{"formula": "AlPt5Ti4", "sg": "P4/mmm", "xc": "r2SCAN", "net moment [μB per atom]": 0.00}
{"formula": "FeOBr", "sg": "Pmmn", "xc": "HSE06", "computed band gap [eV]": 2.28}
{"formula": "PdRh3La6", "sg": "P2_1/m", "xc": "r2SCAN", "mean Bader basin volume (La) [Å³]": 26.8, "mean Bader basin volume (Rh) [Å³]": 32.4, "mean Bader basin volume (Pd) [Å³]": 33.8}
{"formula": "kyawthuite (BiSbO4)", "xc": "HSE06", "computed least direct gap [eV]": 3.72, "computed band gap with spin-orbit coupling [eV]": 3.46, "computed least direct gap with spin-orbit coupling [eV]": 3.49}
{"formula": "ZnCuMg5", "sg": "P4/mmm", "xc": "r2SCAN", "energy of formation [eV per atom]": -0.01}
{"formula": "Cu3P11", "sg": "Cm", "xc": "r2SCAN with spin–orbit coupling", "valence spin splitting [meV]": 3, "conduction spin splitting [meV]": 2}
{"formula": "NbBiSr2O6", "sg": "Pn-3", "xc": "r2SCAN", "computed least direct gap with spin-orbit coupling [eV]": 1.98}
{"formula": "V2CuBaO7", "sg": "Pnma", "xc": "r2SCAN+U", "other spins edge below the valence band top [eV]": 0.20, "other spins edge above the conduction band bottom [eV]": 0.96}
{"formula": "Bi2Pb5Se8", "sg": "P-3m1", "xc": "r2SCAN+rVV10", "energy above hull [meV/atom]": 4, "cohesive energy [eV/atom]": 3.40, "density [g/cm³]": 7.98, "formation energy with spin-orbit coupling [eV/atom]": -0.485}
{"formula": "GaIr2LaCa", "sg": "Imm2", "xc": "r2SCAN", "plasma frequency [eV]": 3.68, "rms Fermi velocity [×10⁵ m/s]": 4.35, "resistivity times mean free path [×10⁻¹⁶ Ω m²]": 17.2, "lowest plasma frequency [eV]": 2.47, "highest plasma frequency [eV]": 5.15, "resistivity times mean free path along best axis [×10⁻¹⁶ Ω m²]": 9.37}
{"formula": "TiZrSr2O6", "sg": "I4/m", "xc": "r2SCAN", "mean Bader basin volume (Sr) [Å³]": 16.1, "mean Bader basin volume (Zr) [Å³]": 9.7, "mean Bader basin volume (Ti) [Å³]": 6.7, "mean Bader basin volume (O) [Å³]": 13.4}
{"formula": "Li3Sn2Cl7", "sg": "Cmc21", "xc": "r2SCAN", "mean Bader basin volume (Li) [Å³]": 4.0, "mean Bader basin volume (Sn) [Å³]": 24.0, "mean Bader basin volume (Cl) [Å³]": 32.4}
{"formula": "Ca8SrAs6", "sg": "R-3", "xc": "r2SCAN+rVV10", "bulk over shear modulus": 1.90, "longitudinal sound speed [km/s]": 4.60, "transverse sound speed [km/s]": 2.56, "mean sound speed [km/s]": 2.85, "Debye temperature [K]": 277, "minimum lattice thermal conductivity [W/(m K)]": 0.58}
{"formula": "Fr2Sn3Te5", "sg": "C2/m", "xc": "r2SCAN+rVV10", "energy of formation [eV per atom]": -0.59}
{"formula": "Fe2HfP2", "sg": "P-3m1", "xc": "r2SCAN", "net moment [μB per atom]": 0.00}
{"formula": "Zn2Rh2Mo", "sg": "Cmmm", "xc": "r2SCAN", "nearest neighbours (Rh–Zn) [Å]": 2.61, "nearest neighbours (Mo–Rh) [Å]": 2.69}